Computed values

When AlGaSnBi2 (space group P4/mmm) (2 + 2 superlattice) is calculated with PBEsol, the volume is 25.6 Å³ per atom.

We ran r2SCAN on A-type Ce2O3 and found that its magnetic moment is 0.40 μB per atom.

When Ba2Co3Rh3Pb4 (space group P6/mmm) (2 + 2 superlattice) is calculated with PBEsol, the density of states within about 0.4 eV of the Fermi level is 0.930 states/eV per atom, the spin polarisation near the Fermi level is -36.64 % and the largest spin moment on one atom is 0.522 μB.

When L12 Co3Ta is calculated with WC, the density of states within about 0.4 eV of the Fermi level is 1.070 states/eV per atom.

When ordered AlAs0.5P0.5 (space group P-6m2) (superlattice with a 1 + 1 repeat) is calculated with r2SCAN, the volume is 17.0 Å³ per atom.

When an isolated sheet of Sc2Se3 (bilayer, one layer rotated by 180°, Se over deeper-lying Se) is calculated with N12-SX, the electron affinity is 4.51 eV.

We ran PET-OMat-S (machine-learned potential) on AuCaCoGeSi (space group Imm2) (superlattice with a 1 + 1 repeat) and found that its volume is 17.9 Å³ per atom.

When CoSi (space group Pnma) is calculated with SOGGA, the volume is 11.1 Å³ per atom.